Computed values

[DFT (PBE)] YSc2N3 (P-3m1): density of electronic states g(E) within roughly 0.4 eV on either side of the Fermi level = 0.038 states/eV per atom
[vdW-DF-cx] Ge2SbGaTe5 (P3m1, No. 156), P_{Te} (next to 3 Ge and 3 Sb), with 5% phosphorus: density of electronic states g(E) within roughly 0.4 eV on either side of the Fermi level = 0.319 states/eV per atom
[RPBE] Li2Si (R-3m, No. 166), Li_{i}×, supercell size: 24 atoms: density of electronic states g(E) within roughly 0.4 eV on either side of the Fermi level = 0.208 states/eV per atom
[revPBE] tantalum disulfide, nanosheet: density of electronic states g(E) within roughly 0.4 eV on either side of the Fermi level = 0.416 states/eV per atom
[LAK] Sr2TiRuO6 (I4/m), F substituting for O (6-fold site), 16.7% F (remark: doubtful): density of electronic states g(E) within roughly 0.4 eV on either side of the Fermi level = 0.129 states/eV per atom, spin polarization near the Fermi level = -88.73 %
[PBE+U] TiIrO4 (Cmmm, No. 65): density of electronic states g(E) within roughly 0.4 eV on either side of the Fermi level = 0.354 states/eV per atom
[DFT (PBEsol)] ZrTiGe2Si2 (C2): density of electronic states g(E) within roughly 0.4 eV on either side of the Fermi level = 0.347 states/eV per atom
[RPBE] InWO3 (Pm-3m, No. 221) (remark: doubtful): density of electronic states g(E) within roughly 0.4 eV on either side of the Fermi level = 0.256 states/eV per atom